{"formula": "NaSe", "sg": "P63/mmc", "xc": "mTASK", "remark": "doubtful", "mh* (harmonic average over directions) [m0]": 1.005}
{"formula": "RhSeI", "sg": "P21/m, No. 11", "xc": "rev-vdW-DF2", "remark": "doubtful: two programs disagree under rev-vdW-DF2", "mh* (harmonic average over directions) [m0]": 1.070}
{"formula": "InSrClBr2", "sg": "P21/m, No. 11", "xc": "HSE12+SOC", "remark": "doubtful", "mh* (harmonic average over directions) [m0]": 4.535}
{"formula": "ordered In0.25Ga0.25Al0.5P0.5Sb0.25As0.25", "sg": "Cm, No. 8", "xc": "r²SCAN", "remark": "doubtful", "mh* (harmonic average over directions) [m0]": 0.276}
{"formula": "AlGeTe3", "sg": "P-31m", "xc": "r²SCAN", "mh* (harmonic average over directions) [m0]": 0.319}
{"formula": "Ba4H4Se4I3Br", "sg": "Cm, No. 8", "xc": "PBEsol", "mh* (harmonic average over directions) [m0]": 2.028, "excess enthalpy over a mechanical mixture of P63mc BaHSeI and P63mc BaHSeBr [meV/atom]": 2.927}
{"formula": "GaMg2SbN4", "sg": "Pmc21, No. 26", "xc": "sX-LDA", "mh* (harmonic average over directions) [m0]": 1.377}
{"formula": "PdKCsH4", "sg": "I-4m2, No. 119", "xc": "r2SCAN+D3(BJ)-ATM", "remark": "doubtful", "mh* (harmonic average over directions) [m0]": 8.579}